First-principles data

Within PBEsol on rescaled r²SCAN geometries, a freestanding [100]-oriented nanowire, 1.6 nm in diameter, of TiN (space group No. 225) (90-atom Ti45N45 repeat unit) (remark: this method missed its lab check on elements' work functions) is found to have a work function of 2.88 eV. Within r²SCAN, a freestanding [0001]-oriented nanowire, 0.95 nm in diameter, of VSi2 (space group No. 180) (36-atom V12Si24 repeat unit) (remark: this method missed its lab check on elements' work functions; magnetic here, unlike the bulk, perhaps spuriously) is found to have a work function of 4.41 eV. Within r²SCAN, a freestanding 1.73-nm-thick (100)-oriented thin film of NbAs (space group No. 109) (10-layer slab) (remark: this method missed its lab check on elements' work functions; magnetic here, unlike the bulk, perhaps spuriously) is found to have a work function of 4.63 eV. Within rev-vdW-DF2, an adlayer of Me-amd on Al/Cu-terminated θ-CuAl2(101) (1.41 nm² cell, Me-amd: N,N'-dimethylacetamidinate) (remark: the surface itself rearranges; at best metastable in rev-vdW-DF2) is found to have a work function (3.6 per nm²) of 1.96 eV and a mean Bader charge per adsorbate (3.6 per nm²) of -0.95 e.